First-principles data

PET-OMat-S (machine-learned potential) gives Cs₂O (#166) (under biaxial strain of -1% in the (0001) plane) an energy difference ΔE with respect to the unstrained lattice of 0.587 meV per atom and a mean biaxial stress (tension positive) of -0.237 GPa.
MACE-MPA-0 (machine-learned potential) gives Lu₂CoIn₃ (#194) (-1.2% [0001] uniaxial strain) an energy difference ΔE with respect to the unstrained lattice of 1.263 meV per atom and a uniaxial stress (+ tensile, − compressive) of -1.563 GPa.
PET-OMat-S (machine-learned potential) predicts that Na₆ZnSn₂ (#12) (under biaxial strain of +3.6% in the (010) plane) has an energy difference ΔE with respect to the unstrained lattice of 7.461 meV per atom and a mean biaxial stress (tension positive) of 1.094 GPa.
DFT (PBEsol) gives natrite (Na₂CO₃) (+3% [001] uniaxial strain) an energy difference ΔE with respect to the unstrained lattice of 1.188 meV per atom and a uniaxial stress (+ tensile, − compressive) of 1.343 GPa.
DFT (PBEsol) predicts that ordered Ga₀.₇₅Al₀.₂₅N (#215) (ε_biax = +1.6% in the (001) plane, all other strains zero) has an energy difference ΔE with respect to the unstrained lattice of 7.090 meV per atom and a mean biaxial stress (tension positive) of 6.346 GPa.
PET-OMAD-S (machine-learned potential) predicts that cubic PbF₂ (under biaxial strain of -3% in the (111) plane) has an energy difference ΔE with respect to the unstrained lattice of 8.765 meV per atom and a mean biaxial stress (tension positive) of -2.913 GPa.
WC predicts that B20 CoSi (ε_biax = -4.5% in the (001) plane, all other strains zero) has an energy difference ΔE with respect to the unstrained lattice of 86.26 meV per atom.
LDA (VWN) gives MnBr₂ (#12) ([010]–[001] shear strain: +1.5%) (remark: doubtful: it includes the strain energy of another functional's geometry) an energy difference ΔE with respect to the unstrained lattice of -0.004 meV per atom.
PET-OMat-S (machine-learned potential) gives MoCrSb₄ (#10) (under biaxial strain of -1.5% in the (001) plane) an energy difference ΔE with respect to the unstrained lattice of 4.346 meV per atom and a mean biaxial stress (tension positive) of -2.052 GPa.
MACE-MPA-0+D3(BJ) (machine-learned potential) predicts that PrBiTe₂Cl₂ (#99) (-0.5% [110] uniaxial strain) has an energy difference ΔE with respect to the unstrained lattice of 0.206 meV per atom and a uniaxial stress (+ tensile, − compressive) of -0.488 GPa.
HSE03 gives ordered Mg₀.₂Cd₀.₈O (#8) (+1% [010] uniaxial strain) (remark: doubtful: it includes the strain energy of another functional's geometry) an energy difference ΔE with respect to the unstrained lattice of 0.028 meV per atom.
PET-OMAD-S (machine-learned potential) gives InGa2P3 (P3m1) (-1.2% biaxial strain in the (11-20) plane) an energy difference ΔE with respect to the unstrained lattice of 2.860 meV per atom and a mean biaxial stress (tension positive) of -1.774 GPa.
MACE-MPA-0 (machine-learned potential) gives MnRuAs (#189) (under biaxial strain of -3% in the (0001) plane) an energy difference ΔE with respect to the unstrained lattice of 20.61 meV per atom and a mean biaxial stress (tension positive) of -7.865 GPa.
PET-OMat-S (machine-learned potential) gives TaVN₂ (#38) (under biaxial strain of +0.8% in the (001) plane) an energy difference ΔE with respect to the unstrained lattice of 2.870 meV per atom and a mean biaxial stress (tension positive) of 5.798 GPa.
SevenNet-l3i5 (machine-learned potential) gives ThAu (#63) (under biaxial strain of +1.5% in the (001) plane) an energy difference ΔE with respect to the unstrained lattice of 2.638 meV per atom and a mean biaxial stress (tension positive) of 1.079 GPa.
SevenNet-l3i5 (machine-learned potential) predicts that ordered Sn₀.₂Si₀.₃Ge₀.₅ (#160) ([010]–[001] shear strain: +6.75%) has an energy difference ΔE with respect to the unstrained lattice of 9.100 meV per atom and a σ_shear of 1.740 GPa.
MACE-MPA-0 (machine-learned potential) predicts that FeNiS₄ (#10) (-1% [100] uniaxial strain) has an energy difference ΔE with respect to the unstrained lattice of 0.727 meV per atom and a uniaxial stress (+ tensile, − compressive) of -1.648 GPa.
PET-MAD-S 1.6 (machine-learned potential) gives ordered Sr₀.₅Ca₀.₅HfO₃ (#121) (under biaxial strain of -1.2% in the (001) plane) an energy difference ΔE with respect to the unstrained lattice of 3.862 meV per atom and a mean biaxial stress (tension positive) of -3.952 GPa.
GFN1-xTB (tight binding) gives RuCoNi₂Si₈ (#65) (under biaxial strain of +0.75% in the (001) plane) an energy difference ΔE with respect to the unstrained lattice of 0.666 meV per atom and a mean biaxial stress (tension positive) of 0.915 GPa.
PET-OMat-S (machine-learned potential) predicts that Cs₂LaYZn₂Te₆ (#12) (+1% [001] uniaxial strain) has an energy difference ΔE with respect to the unstrained lattice of 0.528 meV per atom and a uniaxial stress (+ tensile, − compressive) of 0.432 GPa.
PET-OMAD-S+D3(BJ) (machine-learned potential) predicts that cubic Ag₂O (#224) (under biaxial strain of -2.4% in the (001) plane) has an energy difference ΔE with respect to the unstrained lattice of -1.696 meV per atom and a mean biaxial stress (tension positive) of 0.516 GPa.
DFT (PBE) gives PNbS₄ (#82) (ε_biax = +2% in the (001) plane, all other strains zero) an energy difference ΔE with respect to the unstrained lattice of 1.482 meV per atom and a mean biaxial stress (tension positive) of 0.418 GPa.
EAM (force field) gives MoPt₂ (#71) ([001]–[010] shear strain: +1.5%) an energy difference ΔE with respect to the unstrained lattice of 0.571 meV per atom and a σ_shear of 0.786 GPa.
PET-OMat-S (machine-learned potential) predicts that ordered W₀.₅Mo₀.₅O₃ (#25) (under biaxial strain of +1.5% in the (010) plane) has an energy difference ΔE with respect to the unstrained lattice of 7.106 meV per atom and a mean biaxial stress (tension positive) of 5.084 GPa.
DFT (PBE) gives ScGeSbTe₄ (#119) (under biaxial strain of -1.5% in the (001) plane) (remark: doubtful) an energy difference ΔE with respect to the unstrained lattice of 6.157 meV per atom.
PET-OMAD-S (machine-learned potential) predicts that NbSiC₂ (#156) (-1% [11-20] uniaxial strain) has an energy difference ΔE with respect to the unstrained lattice of 0.958 meV per atom and a uniaxial stress (+ tensile, − compressive) of -2.656 GPa.
PET-OMat-S (machine-learned potential) predicts that WC-type MoP (under biaxial strain of +2.4% in the (0001) plane) has an energy difference ΔE with respect to the unstrained lattice of 17.77 meV per atom and a mean biaxial stress (tension positive) of 8.088 GPa.
rev-vdW-DF2 gives h-BN (under biaxial strain of -2% in the (0001) plane) an energy difference ΔE with respect to the unstrained lattice of 25.79 meV per atom and a mean biaxial stress (tension positive) of -23.94 GPa.
PET-OMat-S (machine-learned potential) gives CoPtPdNi (#6) (under biaxial strain of -0.5% in the (001) plane) an energy difference ΔE with respect to the unstrained lattice of 0.499 meV per atom and a mean biaxial stress (tension positive) of -1.219 GPa.
PBE+D3(BJ) gives berndtite (SnS₂) (#164) (under biaxial strain of -1.6% in the (0001) plane) an energy difference ΔE with respect to the unstrained lattice of 5.635 meV per atom and a mean biaxial stress (tension positive) of -2.518 GPa.
PBE+D3(BJ) predicts that 1T-SnSe₂ (#164) (under biaxial strain of -1% in the (0001) plane) has an energy difference ΔE with respect to the unstrained lattice of 1.849 meV per atom and a mean biaxial stress (tension positive) of -1.170 GPa.
PET-MAD-S 1.6 (machine-learned potential) gives Ba₃SrNb₂O₉ (#164) ([1-100]–[11-20] shear strain: +6.75%) an energy difference ΔE with respect to the unstrained lattice of 14.11 meV per atom and a σ_shear of 4.201 GPa.